Calculations on a Br atom (no bond to the surface; accepting 5 H bonds from O) of reacted HBr (split into Br (with no bond to the surface) and H (on O)) on amorphous HfO2 bearing 6.7 OH groups per square nanometer (coverage 0.84 per nm²) with HSE06 ΔSCF on r²SCAN+rVV10 geometries (remark: its lab check passed, but had no case like this; one small patch, and a learned potential made the glass; other products may be lower) yield an EB(Br 3d5/2) (adsorbate-free surface E_vac = 0, calibrated to one experimental line) of 72.57 eV.
With HSE06 ΔSCF on r²SCAN+rVV10 geometries, we obtain for a Br atom (in Br3Hf; bonded to Hf; accepting an H bond from N; one of 2 alike) of reacted HfBr4 (split into Br3Hf (on N) and Br (on Si)) on amorphous Si3N4 slab terminated by NH2 (4.3 nm⁻²) and NH (4.3 nm⁻²) (coverage 0.86 per nm²) (remark: its lab check passed, but had no case like this; one small patch, and a learned potential made the glass; the surface is metastable, as it has a lower form; other products may be lower) an EB(Br 3d5/2) (adsorbate-free surface E_vac = 0, calibrated to one experimental line) of 73.37 eV.
Calculations on a Br atom (bonded to Si and Co of the surface; one of 2 alike) of reacted Br2 (split into 2 × Br (on Co and Si)) on bare CoSi2(111) slab whose topmost trilayer is Si–Co–Si (coverage 0.91 per nm²) with RPBE ΔSCF on r²SCAN+rVV10 geometries (remark: its lab check passed, but had no case like this; other products may be lower) yield a Br 3d5/2 core-level binding energy relative to EF (calibrated against one experimental peak) of 69.02 eV.
With r²SCAN ΔSCF on r²SCAN+rVV10 geometries, we obtain for a Br atom (in Br3Hf; bonded to Hf; one of 3 alike) of the adsorbed product of the step Si-H* + HfBr4 → Si-HfBr3* + HBr on H–Si(100)(2×1) with one Si–H bond per dimer atom (coverage 0.85 per nm²) (remark: its lab check passed, but had no case like this; the product may have lower forms) an EB(Br 3d5/2) (adsorbate-free surface E_vac = 0, calibrated to one experimental line) of 74.66 eV.
With PBEsol ΔSCF on r²SCAN+rVV10 geometries, we obtain for a Br atom (bonded to Si; one of 3 alike) of intact adsorbed SiBr4 on bare NiSi(010), in the setting Pnma, whose b is the shortest axis (coverage 0.89 per nm²) (remark: its lab check passed, but had no case like this; the thin slab distorts; the surface is metastable, as it has a lower form; at best metastable, as a reacted form is lower; a charge-transfer final state, so the main line may lie higher) a Br 3d5/2 core-level binding energy relative to EF (calibrated against one experimental peak) of 70.46 eV.
Calculations on a Br atom (bonded to 3 Mo of the surface) of reacted HBr (split into Br (on Mo) and H (on Mo)) on Mo(110), with half a layer of O in threefold hollows (2×1) (coverage 0.89 per nm²) with RPBE ΔSCF on r²SCAN+rVV10 geometries (remark: other products may be lower) yield a Br 3d5/2 core-level binding energy relative to EF (calibrated against one experimental peak) of 69.23 eV.
With PBEsol ΔSCF on r²SCAN+rVV10 geometries, we obtain for a Br atom (bonded to Al, and to 3 Cu of the surface) of intact adsorbed AlBr3 on adsorbate-free Cu (111) facet (coverage 1.14 per nm²) (remark: its lab check passed, but had no case like this) a Br 3d5/2 core-level binding energy relative to EF (calibrated against one experimental peak) of 69.04 eV.
With PBEsol ΔSCF on r²SCAN+rVV10 geometries, we obtain for a Br atom (in Br2Si; bonded to Si) of reacted SiBr4 (split into Br2Si (on O and Ru) and 2 × Br (on Ru)) on Ru(0001) surface with a 1/4 ML p(2×2) oxygen adlayer in hcp hollow sites (coverage 0.99 per nm²) (remark: its lab check passed, but had no case like this; other products may be lower) a Br 3d5/2 core-level binding energy relative to EF (calibrated against one experimental peak) of 68.83 eV.
Calculations on a Br atom (bonded to In; one of 3 alike) of gaseous indium tribromide (InBr3) (isolated molecule) with RPBE ΔSCF on r²SCAN+rVV10 geometries (remark: its lab check passed, but lacked some of these elements) yield a Br 3d5/2 binding energy (referenced to the vacuum level, calibrated to one measured line) of 75.99 eV and a Br 3d5/2 BE shift (reference: Br attached to H in HBr vapor) of -1.37 eV.
With PBEsol ΔSCF on r²SCAN+rVV10 geometries, we obtain for a Br atom (bonded to B; accepting an H bond from O; one of 3 alike) of intact adsorbed BBr3 on hydroxylated α-cristobalite SiO2(101) (single silanols, 4.9 OH/nm²) (coverage 0.61 per nm²) (remark: its lab check passed, but had no case like this) an EB(Br 3d5/2) (adsorbate-free surface E_vac = 0, calibrated to one experimental line) of 75.05 eV.
Calculations on a Br atom (bonded to Zr; one of 4 alike) of gaseous zirconium tetrabromide (ZrBr4) (isolated molecule) with PBEsol ΔSCF on r²SCAN+rVV10 geometries (remark: its lab check passed, but lacked some of these elements) yield a Br 3d5/2 binding energy (referenced to the vacuum level, calibrated to one measured line) of 76.07 eV and a Br 3d5/2 BE shift (reference: Br attached to H in HBr vapor) of -1.29 eV.
Calculations on a Br atom (bonded to Ir of the surface; one of 2 alike) of reacted Br2 (split into 2 × Br (on Ir)) on Ir(111) with one fcc-bound O atom per four top-layer Ir atoms (2×2 periodicity) (coverage 0.98 per nm²) with r²SCAN ΔSCF on r²SCAN+rVV10 geometries (remark: other products may be lower) yield a Br 3d5/2 core-level binding energy relative to EF (calibrated against one experimental peak) of 67.30 eV.
With RPBE ΔSCF on r²SCAN+rVV10 geometries, we obtain for a Br atom (bonded to Ti, and to Ru of the surface; one of 4 alike) of intact adsorbed TiBr4 on bare, unpassivated (110) RuAl (coverage 1.00 per nm²) (remark: its lab check passed, but had no case like this; partly dissociated, with a bond stretched by over 18%; at best metastable, as a reacted form is lower) a Br 3d5/2 core-level binding energy relative to EF (calibrated against one experimental peak) of 68.95 eV.
Calculations on a Br atom (no bond to the surface; accepting 3 H bonds from N) of reacted HBr (split into Br (with no bond to the surface) and H (on N)) on (3NH2 + NH3)/AlN(0001) with one adsorbate on each top-layer Al (coverage 1.00 per nm²) with HSE06 ΔSCF on r²SCAN+rVV10 geometries (remark: its lab check passed, but had no case like this; the slab has an unscreened polarization field; the slab's own field lowers the top's lines by roughly 0.55 eV against the substrate's; other products may be lower) yield an EB(Br 3d5/2) (adsorbate-free surface E_vac = 0, calibrated to one experimental line) of 71.11 eV.
With r²SCAN ΔSCF on r²SCAN+rVV10 geometries, we obtain for a Br atom (bonded to 3 F) of gaseous bromine trifluoride (BrF3) (isolated molecule) a Br 3d5/2 binding energy (referenced to the vacuum level, calibrated to one measured line) of 82.06 eV, a Br 3d5/2 BE shift (reference: Br attached to H in HBr vapor) of 4.70 eV, a Br 3d5/2 initial-state shift vs. H-bound Br in HBr(g) of 5.00 eV and a screening contribution to the Br 3d5/2 binding energy shift with respect to Br bound to H in gaseous HBr of -0.30 eV.
Calculations on a Br atom (bonded to 2 Zn of the surface; accepting an H bond from O) of reacted HBr (split into Br (on Zn) and H (on O)) on hydroxylated wurtzite ZnO(0001), with 5.6 bridging OH per nm² (coverage 0.92 per nm²) with PBEsol ΔSCF on r²SCAN+rVV10 geometries (remark: its lab check passed, but had no case like this; the slab has an unscreened polarization field; the slab's own field lowers the top's lines by roughly 0.2 eV against the substrate's; other products may be lower) yield an EB(Br 3d5/2) (adsorbate-free surface E_vac = 0, calibrated to one experimental line) of 72.35 eV.
Calculations on a Br atom (bonded to Ge of the surface) of reacted HBr (split into Br (on Ge) and H (on Ge)) on bare Ge(100) p(2×2) surface with tilted dimers (coverage 0.78 per nm²) with r²SCAN ΔSCF on r²SCAN+rVV10 geometries (remark: its lab check passed, but had no case like this; other products may be lower) yield an EB(Br 3d5/2) (adsorbate-free surface E_vac = 0, calibrated to one experimental line) of 73.42 eV.
Calculations on a Br atom (bonded to Sn; accepting an H bond from O; one of 4 alike) of intact adsorbed SnBr4 on surface-hydroxylated (0001) α-Al2O3 (areal density of bridging OH = 15.3 nm⁻²) (coverage 0.73 per nm²) with r²SCAN ΔSCF on r²SCAN+rVV10 geometries (remark: its lab check passed, but had no case like this; a bond of the surface opens; less sure, as electrons probably drifted into a level that the hole pulls down) yield an EB(Br 3d5/2) (adsorbate-free surface E_vac = 0, calibrated to one experimental line) of 73.62 eV.
With r²SCAN ΔSCF on r²SCAN+rVV10 geometries, we obtain for a Br atom (bonded to Sb; one of 3 alike) of gaseous antimony tribromide (SbBr3) (isolated molecule) (remark: its lab check passed, but lacked some of these elements) a Br 3d5/2 binding energy (referenced to the vacuum level, calibrated to one measured line) of 75.84 eV, a Br 3d5/2 BE shift (reference: Br attached to H in HBr vapor) of -1.52 eV, a Br 3d5/2 initial-state shift vs. H-bound Br in HBr(g) of -0.06 eV and a screening contribution to the Br 3d5/2 binding energy shift with respect to Br bound to H in gaseous HBr of -1.46 eV.
Calculations on a Br atom (bonded to 3 Rh of the surface) of adsorbed atomic Br on adsorbate-free Rh (111) facet (coverage 1.01 per nm²) with PBEsol ΔSCF on r²SCAN+rVV10 geometries yield a Br 3d5/2 core-level binding energy relative to EF (calibrated against one experimental peak) of 69.20 eV.
With r²SCAN ΔSCF on r²SCAN+rVV10 geometries, we obtain for a Br atom (bonded to In of the surface) of reacted HBr (split into Br (on In) and H (on P)) on bare, unpassivated (110) InP (coverage 0.68 per nm²) (remark: its lab check passed, but had no case like this; other products may be lower) an EB(Br 3d5/2) (adsorbate-free surface E_vac = 0, calibrated to one experimental line) of 72.87 eV.
With PBEsol ΔSCF on r²SCAN+rVV10 geometries, we obtain for a Br atom (bonded to 3 Co of the surface) of reacted HBr (split into Br (on Co) and H (on Co)) on adsorbate-free Co (0001) facet (coverage 1.19 per nm²) (remark: other products may be lower) a Br 3d5/2 core-level binding energy relative to EF (calibrated against one experimental peak) of 69.08 eV.